Computed values

Q: What does mBEEF give for monoclinic PdGeS₂Se (space group C2/m)?
A: The average electron effective mass is 0.47 m_e.

Task: estimate the PBEsol result for monoclinic Al₂B₄AsP₃Sb₂ (space group Cm) (remark: doubtful).
Answer: average electron effective mass 0.44 m_e

Task: estimate the LDA result for orthorhombic Ca₃SrSe₄ (space group Imma).
Answer: average electron effective mass 0.38 m_e

Task: estimate the r2SCAN result for BaSr2Te3 (space group C2/c) (remark: doubtful).
Answer: average electron effective mass 0.37 m_e

Q: What does LDA give for Y3In3SeS5 (space group Cm) (remark: doubtful)?
A: The average electron effective mass is 0.37 m_e.

Task: estimate the r²SCAN+D3(BJ) result for Li2H8AsPC2O6 (space group P21).
Answer: average electron effective mass 0.61 m_e

Task: estimate the rev-vdW-DF2 result for cubic barium hexafluorosilicate (space group Fm3̄m).
Answer: average electron effective mass 0.61 m_e

Task: estimate the PBEsol result for trigonal Ta₄Sr₃Ba₂O₁₅ (space group P3m1).
Answer: average electron effective mass 0.77 m_e

Task: estimate the r²SCAN-L result for monoclinic Ge₅Si (space group P2₁/m).
Answer: average electron effective mass 0.12 m_e

Task: estimate the MGGAC result for orthorhombic B₃P₂N (space group Cmcm).
Answer: average electron effective mass 0.48 m_e

Q: What does r²SCAN+D3(BJ) give for monoclinic GaAlIn₂O₆ (space group Cm)?
A: The average electron effective mass is 0.28 m_e.

Task: estimate the HSE06 result for Be2Ge2PSbAs2 (space group C2).
Answer: average electron effective mass 0.31 m_e

Q: What does r²SCAN+rVV10 give for cubic Ag₃CuSr₄Ba₄Sb₄ (space group P4̄3m)?
A: The average electron effective mass is 0.16 m_e.

Q: What does GAM give for monoclinic Al₃BAs₂P₂ (space group Cm)?
A: The average electron effective mass is 0.34 m_e.

Task: estimate the PBEsol result for orthorhombic zinc diarsenide (space group Pna2₁).
Answer: average electron effective mass 0.46 m_e
In the lab, ZnAs2 (monoclinic, P21/c) shows an electron mass of 0.35 m_e.

Q: What does PBEsol+D3 give for a two-dimensional (2D) nanosheet of monoclinic GaInSe₂ (space group C2/m) (1 monolayer)?
A: The average electron effective mass is 0.16 m_e.

Q: What does rVV10 give for monoclinic InSn₂SbTe₅ (space group P2₁) (remark: doubtful)?
A: The average electron effective mass is 0.31 m_e.

Task: estimate the mTASK result for orthorhombic PtNa₂S₂ (space group Immm) (remark: doubtful).
Answer: average electron effective mass 0.54 m_e

Task: estimate the TASK result for Cd2HgZn3Te6 (space group P31m).
Answer: average electron effective mass 0.13 m_e

Task: estimate the rev-vdW-DF2 result for trigonal Zr₂HfS₆ (space group P3̄1m) (remark: doubtful).
Answer: average electron effective mass 0.59 m_e

Task: estimate the PBEsol+D3 result for monoclinic AlIn₄P₂Sb₃ (space group C2) (remark: doubtful: the gap is so narrow that the bands may be inverted).
Answer: average electron effective mass 0.03 m_e

Q: What does r2SCAN give for orthorhombic B₂NP (space group Pmc2₁) (remark: doubtful)?
A: The average electron effective mass is 0.27 m_e.

Q: What does r2SCAN give for Cd3Zn2Te3Se2 (space group Cm)?
A: The average electron effective mass is 0.10 m_e.

Q: What does PBEsol+D3(BJ) give for hexagonal GaInS₂ (space group P6₃mc)?
A: The average electron effective mass is 0.16 m_e.